DFT results

| crystal | space group | system | method | result |
|---|---|---|---|---|
| UAsTe | P4/nmm | Bi at the Te position, sublattice concentration 1/8 | rMS-RPBEl | average DOS within approximately ±0.4 eV of the Fermi level 1.679 states/eV per atom; spin polarisation near the Fermi level 81.82 %; total magnetization of the cell 18.14 μB; maximum spin magnetic moment on a single atom 2.226 μB |
| ScRuPtSn | I-4m2 | (100) surface, 4.3 Å film | PBEsol+DMFT | max. long-lived d moment (PM state) 0.118 μB; maximum short-time (τ = 0) d-shell moment 1.468 μB; quasiparticle mass enhancement 1.159 |
| Mg3Sn5O8 | P4mm | - | r2SCAN+rVV10 | effective mass of electrons 0.58 mₑ |
| BaAg2HfSe4 | I222 | (001) surface, 12.7 Å film | PET-OMat-S (machine-learned potential) | surface energy 0.15 J m⁻² |